Simulation summary

With HSE06, we obtain for NbC2 [P6/mmm] a volume of 8.8 A^3/atom.
With rVV10, we obtain for C12H36Cl12O6S6Tc3 [P-1] (external pressure of 3 GPa) a lowest q = 0 optical phonon frequency ν_opt (minus sign if imaginary) of 40.94 cm^-1.
Calculations on CH7P7O4 [Pc] (external pressure of 1.5 GPa) with HSE06+D3(BJ) (remark: doubtful) yield a hole conductivity effective mass (directional harmonic mean) of 1.264 m_0.
Calculations on Ca4As2HBr [R-3m] with PBEsol+D3 yield a Debye characteristic temperature from elastic data of 284.5 K.
Calculations on CO2 [P42/mnm] with LC-ωPBE yield a computed energy gap of 14.12 eV.
Calculations on Os4O5 [Cmcm] (with the lattice vectors of Fe4O5) with r2SCAN yield a mean distance to the closest neighbouring atom of 1.908 angstrom and a mean Os-site bond distance (CN = 6) of 2.151 angstrom.
With r2SCAN, we obtain for PdCu3Au3In5 [P3m1] a volume of 19.7 A^3/atom.
With HSE06+D3(BJ), we obtain for gold monosulfide [C2/m] (remark: doubtful: it includes the strain energy of another functional's geometry) an energy per atom referenced to the P21/c structure of -24.99 meV per atom.
With DSH, we obtain for C6H8N2 [P21/c] a computed energy gap of 5.94 eV.
Calculations on Hf2Zr2Se7Te [Cm] (at 1.5 GPa) with r2SCAN (remark: doubtful: the gap is so narrow that the bands may be crossed or inverted) yield a computed energy gap of 0.02 eV.
With r2SCAN, we obtain for Hf5RhRu4 [P4/mmm] (+2% (001) biaxial strain) (remark: doubtful) a mean density of states in a window of roughly ±0.2 eV centred on E_F of 0.337 states/eV per atom and an elastic strain energy of 17.40 meV per atom.
With SCAN, we obtain for Ba2PtCu [P21/m] (remark: doubtful: it includes the strain energy of another functional's geometry) an energy per atom referenced to the R3m structure of 15.92 meV per atom.
Calculations on SrAg2Te2 [C2/c] with PBEsol yield an electron effective mass of 0.34 m_0.
With r2SCAN-L, we obtain for rubidium lead bromide [R-3c] a computed direct band gap of 2.504 eV.
Calculations on RhNi4 [I4/mmm] with LDA (remark: doubtful) yield an E_MAE (easy axis > 0) of -0.005 meV per atom and a uniaxial magnetocrystalline anisotropy constant K_u (positive for easy axis) of -0.081 MJ/m³.
Calculations on V2W5 [C2/m] with r2SCAN yield a volume of 15.1 A^3/atom.